TiPtGa (P6₃/mmc, No. 194)
functional: r2SCAN
magnetic moment: 0.00 μB/atom

Ge₂Te₃ (C2/m, No. 12)
functional: r²SCAN+rVV10
magnetic moment: 0.00 μB/atom

Ca2ZrO4 (P4122)
functional: r²SCANh
magnetic moment: 0.00 μB/atom

TiZnAl₂ (P4/mmm, No. 123)
functional: r2SCAN
magnetic moment: 0.00 μB/atom